Computed values

* monoclinic Ba₂P₇I (P2₁/m), neutral Ba-site vacancy (next to 1 I and 10 P), 40-atom cell, from the pure elements: PET-OMat-S (machine-learned potential) energy of formation 3.88 eV
* hexagonal Al₃FeTi₂ (P6₃/mmc), neutral Ti-site vacancy, 36-atom cell: GGA-PBEsol DOS near EF (about ±0.4 eV) 0.882 states/eV per atom, net μ_spin per cell 0.000 Bohr magnetons, maximum local spin moment 0.000 Bohr magnetons
* cubic PuB₁₂ (Fm-3m), (001) facet, 11.1 Å film: PBEsol+SOC surface formation energy 4.08 J m⁻²
* tetragonal In₂PdRh (P4/mmm), neutral C at an interstitial site, 32-atom cell, from the pure elements: GGA-PBEsol energy of formation 3.44 eV
* monoclinic TiZrHfSe₆ (Cm): rev-vdW-DF2 atomic volume 23.9 Å3/atom
* tetragonal AlIn₂Zr (I4/mmm), (100) facet, 8.2 Å film: LDA computed band gap 0.00 eV
* monoclinic Zn₃CdMg₃O₇ (Cm), neutral O-site vacancy (site 1 of 7), 28-atom cell, from the pure elements: r2SCAN+rVV10 energy of formation 3.67 eV
* tetragonal Sr₄Sb₂N (I4/mmm): GGA-PBEsol atomic volume 30.3 Å3/atom